formula & symmetry & method & result \\
\hline
Fe2Ta2O7 & C2/m, No. 12 & r2SCAN+U shifted to the HSE06 gap & long-wavelength refractive index 1.97; electronic contribution to the dielectric constant 3.88; refractive index at 589 nm 2.02; long-wavelength refractive-index anisotropy 0.046; 589 nm birefringence 0.054; ν_d 25 \\
C2H5Cd2N5O8S2 & P-1 & r2SCAN+rVV10 shifted to the HSE06 gap & long-wavelength refractive index 1.71; electronic contribution to the dielectric constant 2.92; refractive index at 589 nm 1.73; long-wavelength refractive-index anisotropy 0.144; 589 nm birefringence 0.154; ν_d 52 \\
hexagonal perovskite BaLa4Ti4O15 & - & r2SCAN shifted to the HSE06 gap & long-wavelength refractive index 2.25; electronic contribution to the dielectric constant 5.07; refractive index at 589 nm 2.32; long-wavelength refractive-index anisotropy 0.087; 589 nm birefringence 0.093; ν_d 25 \\
TmPS & Pnma, No. 62 & r2SCAN shifted to the HSE06 gap & long-wavelength refractive index 3.38; electronic contribution to the dielectric constant 11.4; refractive index at 589 nm 3.81; long-wavelength refractive-index anisotropy 0.596; 589 nm birefringence 0.959; photon energy at which the direct absorption coefficient reaches 1 μm⁻¹ 0.57 eV \\
C12OBr10 & P-1, No. 2 & r2SCAN+rVV10 shifted to the HSE06 gap & long-wavelength refractive index 1.95; electronic contribution to the dielectric constant 3.79; refractive index at 589 nm 2.01; long-wavelength refractive-index anisotropy 0.254; 589 nm birefringence 0.285; ν_d 20 \\
mariinskite (beryllium chromite) & - & r2SCAN+U shifted to the HSE06 gap & long-wavelength refractive index 2.06; electronic contribution to the dielectric constant 4.26; refractive index at 589 nm 2.11; long-wavelength refractive-index anisotropy 0.030; 589 nm birefringence 0.033; ν_d 33 \\
Hf3Pt4Bi4 & I-42m & r2SCAN shifted to the HSE06 gap & long-wavelength refractive index 4.46; electronic contribution to the dielectric constant 19.9; refractive index at 589 nm 4.88; long-wavelength refractive-index anisotropy 0.168; 589 nm birefringence 0.388; photon energy at which the direct absorption coefficient reaches 1 μm⁻¹ 0.79 eV \\
Cs3InO3 & P21/c, No. 14 & r2SCAN+rVV10 shifted to the HSE06 gap & long-wavelength refractive index 1.84; electronic contribution to the dielectric constant 3.38; refractive index at 589 nm 1.88; long-wavelength refractive-index anisotropy 0.026; 589 nm birefringence 0.029; ν_d 25 \\
KTlZrTe3 & P21/m, No. 11 & r2SCAN+rVV10 shifted to the HSE06 gap & long-wavelength refractive index 3.32; electronic contribution to the dielectric constant 11.0; refractive index at 589 nm 3.14; long-wavelength refractive-index anisotropy 0.596; 589 nm birefringence 0.738; photon energy at which the direct absorption coefficient reaches 1 μm⁻¹ 0.91 eV \\
PtS6Br2 & P-1 & r2SCAN+rVV10 shifted to the HSE06 gap & long-wavelength refractive index 2.49; electronic contribution to the dielectric constant 6.18; refractive index at 589 nm 2.67; long-wavelength refractive-index anisotropy 0.526; 589 nm birefringence 0.598; photon energy at which the direct absorption coefficient reaches 1 μm⁻¹ 2.72 eV \\
C16H15ClN4O2 & P-1 & r2SCAN+rVV10 shifted to the HSE06 gap & long-wavelength refractive index 1.93; electronic contribution to the dielectric constant 3.73; refractive index at 589 nm 2.15; long-wavelength refractive-index anisotropy 0.804; 589 nm birefringence 1.238; photon energy at which the direct absorption coefficient reaches 1 μm⁻¹ 2.75 eV \\
TlNpTaO6 & Imma, No. 74 & r2SCAN shifted to the HSE06 gap & long-wavelength refractive index 2.13; electronic contribution to the dielectric constant 4.53; refractive index at 589 nm 2.20; long-wavelength refractive-index anisotropy 0.013; 589 nm birefringence 0.021; ν_d 20 \\
Sr8N4S & F-43m, No. 216 & r2SCAN+rVV10 shifted to the HSE06 gap & long-wavelength refractive index 2.87; electronic contribution to the dielectric constant 8.22; refractive index at 589 nm 1.91; photon energy at which the direct absorption coefficient reaches 1 μm⁻¹ 1.06 eV; theoretical onset–gap separation (E_onset − E_gap) 0.00 eV; photon energy at which the direct absorption coefficient reaches 10 μm⁻¹ 1.12 eV \\
RbPaSe2S & P4/mmm, No. 123 & r2SCAN+rVV10 shifted to the HSE06 gap & long-wavelength refractive index 2.77; electronic contribution to the dielectric constant 7.67; refractive index at 589 nm 2.90; long-wavelength refractive-index anisotropy 0.131; 589 nm birefringence 0.026; photon energy at which the direct absorption coefficient reaches 1 μm⁻¹ 1.65 eV \\
C14H14O6 & P-1, No. 2 & r2SCAN+rVV10 shifted to the HSE06 gap & long-wavelength refractive index 1.80; electronic contribution to the dielectric constant 3.23; refractive index at 589 nm 1.92; long-wavelength refractive-index anisotropy 0.451; 589 nm birefringence 0.625; photon energy at which the direct absorption coefficient reaches 1 μm⁻¹ 2.60 eV \\
NaEuW2O8 & I-4, No. 82 & r2SCAN shifted to the HSE06 gap & long-wavelength refractive index 1.96; electronic contribution to the dielectric constant 3.84; refractive index at 589 nm 2.01; long-wavelength refractive-index anisotropy 0.042; 589 nm birefringence 0.049; ν_d 22 \\
KAg2SbSe4 & I-42m, No. 121 & r2SCAN+rVV10 shifted to the HSE06 gap & long-wavelength refractive index 2.69; electronic contribution to the dielectric constant 7.26; refractive index at 589 nm 3.55; long-wavelength refractive-index anisotropy 0.322; 589 nm birefringence 1.022; photon energy at which the direct absorption coefficient reaches 1 μm⁻¹ 1.90 eV \\
BaPdF6 & R-3m & r2SCAN shifted to the HSE06 gap & long-wavelength refractive index 1.71; electronic contribution to the dielectric constant 2.93; refractive index at 589 nm 1.74; long-wavelength refractive-index anisotropy 0.057; 589 nm birefringence 0.061; ν_d 33 \\
CsLiCl2 & C2/c, No. 15 & r2SCAN+rVV10 shifted to the HSE06 gap & long-wavelength refractive index 1.61; electronic contribution to the dielectric constant 2.60; refractive index at 589 nm 1.63; long-wavelength refractive-index anisotropy 0.006; 589 nm birefringence 0.006; ν_d 51 \\
Sb5(PO4)6 & P1, No. 1 & r2SCAN shifted to the HSE06 gap & long-wavelength refractive index 1.77; electronic contribution to the dielectric constant 3.15; refractive index at 589 nm 1.82; long-wavelength refractive-index anisotropy 0.047; 589 nm birefringence 0.066; photon energy at which the direct absorption coefficient reaches 1 μm⁻¹ 2.43 eV \\
half-Heusler LuNiBi & - & r2SCAN shifted to the HSE06 gap & long-wavelength refractive index 4.39; electronic contribution to the dielectric constant 19.3; refractive index at 589 nm 4.81; photon energy at which the direct absorption coefficient reaches 1 μm⁻¹ 0.77 eV; theoretical onset–gap separation (E_onset − E_gap) 0.56 eV; photon energy at which the direct absorption coefficient reaches 10 μm⁻¹ 1.29 eV \\
RbBa2BiO & P4/mmm, No. 123 & r2SCAN+rVV10 shifted to the HSE06 gap & long-wavelength refractive index 2.91; electronic contribution to the dielectric constant 8.48; refractive index at 589 nm 3.24; long-wavelength refractive-index anisotropy 0.509; 589 nm birefringence 0.138; photon energy at which the direct absorption coefficient reaches 1 μm⁻¹ 0.77 eV \\
Cm(CN2)F & Cmcm, No. 63 & r2SCAN shifted to the HSE06 gap & long-wavelength refractive index 2.09; electronic contribution to the dielectric constant 4.36; refractive index at 589 nm 2.14; long-wavelength refractive-index anisotropy 0.427; 589 nm birefringence 0.474; ν_d 29 \\
K3Np2PuTe6 & C2/m, No. 12 & r2SCAN+rVV10 shifted to the HSE06 gap & long-wavelength refractive index 2.53; electronic contribution to the dielectric constant 6.40; refractive index at 589 nm 2.31; long-wavelength refractive-index anisotropy 0.371; 589 nm birefringence 0.186; photon energy at which the direct absorption coefficient reaches 1 μm⁻¹ 1.85 eV \\
Sc3TiO6 & P-1, No. 2 & r2SCAN+U shifted to the HSE06 gap & long-wavelength refractive index 2.06; electronic contribution to the dielectric constant 4.23; refractive index at 589 nm 2.13; long-wavelength refractive-index anisotropy 0.021; 589 nm birefringence 0.046; photon energy at which the direct absorption coefficient reaches 1 μm⁻¹ 2.46 eV \\
FrCmCl4 & P-1, No. 2 & r2SCAN+rVV10 shifted to the HSE06 gap & long-wavelength refractive index 1.75; electronic contribution to the dielectric constant 3.05; refractive index at 589 nm 1.77; long-wavelength refractive-index anisotropy 0.029; 589 nm birefringence 0.031; ν_d 50 \\
CaAu2O4 & I41/a, No. 88 & r2SCAN shifted to the HSE06 gap & long-wavelength refractive index 2.38; electronic contribution to the dielectric constant 5.68; refractive index at 589 nm 2.49; long-wavelength refractive-index anisotropy 0.183; 589 nm birefringence 0.208; ν_d 18 \\
RbGe3TaO9 & P-6c2, No. 188 & r2SCAN shifted to the HSE06 gap & long-wavelength refractive index 1.71; electronic contribution to the dielectric constant 2.92; refractive index at 589 nm 1.73; long-wavelength refractive-index anisotropy 0.026; 589 nm birefringence 0.030; ν_d 43 \\
K2PbI4 & Cmmm, No. 65 & r2SCAN shifted to the HSE06 gap with spin–orbit coupling & long-wavelength refractive index 1.99; electronic contribution to the dielectric constant 3.98; refractive index at 589 nm 2.13; long-wavelength refractive-index anisotropy 0.068; 589 nm birefringence 0.109; ν_d 8.4 \\
RbK3Tl4Br8 & R-3m & r2SCAN+rVV10 shifted to the HSE06 gap & long-wavelength refractive index 1.88; electronic contribution to the dielectric constant 3.52; refractive index at 589 nm 1.94; long-wavelength refractive-index anisotropy 0.006; 589 nm birefringence 0.007; ν_d 21 \\
TlAgHg2Cl8 & P-1, No. 2 & r2SCAN+rVV10 shifted to the HSE06 gap & long-wavelength refractive index 2.03; electronic contribution to the dielectric constant 4.11; refractive index at 589 nm 2.14; long-wavelength refractive-index anisotropy 0.171; 589 nm birefringence 0.201; photon energy at which the direct absorption coefficient reaches 1 μm⁻¹ 2.48 eV \\
Rb(O2)3 & C2/c & r2SCAN shifted to the HSE06 gap & long-wavelength refractive index 3.57; electronic contribution to the dielectric constant 12.7; long-wavelength refractive-index anisotropy 3.101; 589 nm birefringence 1.304; photon energy at which the direct absorption coefficient reaches 1 μm⁻¹ 0.49 eV; theoretical onset–gap separation (E_onset − E_gap) 0.00 eV \\